Calculations on strontium nickelate in P6_3mc (-1.5% (11-20) biaxial strain) with WC (remark: doubtful) yield an effective mass of electrons of 1.44 m₀. Calculations on orthorhombic barium titanate (strained +5.4% in shear between [001] and [010]) with WC yield an effective mass of electrons of 0.66 m₀. As measured, unstrained BaTiO3 (phase not stated) has an electron mass of 10 m_e (smallest effective mass, slightly oxygen-deficient). Calculations on Hf2Ti2SnS10 in C2/m with r²SCAN+D3(BJ) (remark: doubtful) yield an effective mass of electrons of 0.75 m₀. With GGA-PBEsol, we obtain for Sr2TeSeV4O16 in C2/m an effective mass of electrons of 1.15 m₀. With rVV10, we obtain for CHF3 in P6_3 (external pressure of 3 GPa) an effective mass of electrons of 3.58 m₀. Calculations on Ga3AlTeSe3 in P3m1 (external pressure of 4 GPa) with r²SCAN+D3(BJ) yield an effective mass of electrons of 0.40 m₀. Calculations on SnGe3Si6 in Imm2 with r²SCAN (remark: doubtful: the gap is so narrow that the bands may be inverted) yield an effective mass of electrons of 0.27 m₀. Calculations on rubidium dibromoiodide in R-3m (ε_[0001] = -1.2%, uniaxial) with MS1 yield an effective mass of electrons of 0.98 m₀.